According to r²SCAN, ordered ZnSn0.5Ge0.5As2 in I-4 has a density of 5.401 g/cm³, a mean distance to the nearest neighbour of 2.472 Å, a lattice constant a of 5.768 Å, a lattice constant c of 11.49 Å and a mean distance from the Zn site to its 4 nearest neighbours of 2.461 Å.
At the PET-MAD-S 1.6 (machine-learned potential) level, Cs2Li3At5 in C2/m (+1.2% biaxial strain in the (100) plane) (remark: doubtful: it relaxed to a cell whose proportions differ from the given one's by over 8%) shows an energy relative to the unstrained cell of 0.575 meV/atom and a mean in-plane stress, positive in tension of 0.168 GPa.
According to r2SCAN+D3(BJ), Sr2OS in R-3m (remark: doubtful: it includes the strain energy of another functional's geometry) has a formation energy of -2.69 eV/atom.
According to PBEsol, Ta2W2Ti in P-1 has a calculated band gap of 0.00 eV.
At the PBEsol level, Cs2Na2HfSe3S in P1 shows a transverse speed of sound in a polycrystal of 1.071 km/s and an elastic Debye temperature of 107.0 K.
According to PBEsol, SrCaNBr in P2/m has a shear modulus (Hill average) of 33.38 GPa, a Young's modulus (Hill average) of 83.12 GPa, a highest zone-centre vibration of the computed cell of 431.1 cm⁻¹, an energy of mixing from Sr2NBr and Ca2NBr in the R-3m structure of 24.90 meV/atom, a Poisson's ratio (Hill average) of 0.245 and a longitudinal speed of sound in a polycrystal of 4.868 km/s.
According to r²SCAN, Co5Si in Amm2 has a volume of 10.7 Å³/atom.
According to r²SCAN, TaAlRu3 in Cmcm has a density of states within about 0.2 eV of the Fermi level of 0.530 states/eV per atom.
According to r2SCAN+D3(BJ), CaAgTeCl in R-3m has a lowest optical phonon at the zone centre (negative if imaginary) of 37.55 cm⁻¹.
At the HSE06+D3(BJ) level, TiSnPtS6 in P3m1 shows a calculated smallest direct gap of 0.972 eV, a shear modulus (Hill average) of 34.55 GPa, a Young's modulus (Hill average) of 84.89 GPa, an elastic constant C11 of 177.2 GPa, an elastic constant C12 of 45.84 GPa and an elastic constant C13 of 20.71 GPa.
According to optB86b-vdW, ScSbCr2O6 in R3 (remark: not the ground state) has a calculated band gap of 0.87 eV.
At the PBEsol level, Be2Zn3S3Se2 in R3m shows an elastic constant C13 of 43.84 GPa, an elastic constant C33 of 159.9 GPa, an elastic constant C44 of 34.47 GPa, a Poisson's ratio (Hill average) of 0.285, a longitudinal speed of sound in a polycrystal of 5.535 km/s and a transverse speed of sound in a polycrystal of 3.036 km/s.
According to r2SCAN+SOC, fcc gold has a density of states within about 0.2 eV of the Fermi level of 0.282 states/eV per atom and a mean Fermi velocity of 13.60 10⁵ m/s.
According to LDA, rock-salt YAs in Fm-3m has a bulk modulus of 88 GPa.
At the HSE06 level, WC-type molybdenum phosphide (biaxially strained by +1.5% in the (11-20) plane) shows a lowest optical phonon at the zone centre (negative if imaginary) of 401.9 cm⁻¹.
According to PET-OMAD-S (machine-learned potential), ullmannite-type IrBiS has a bulk modulus of 139 GPa.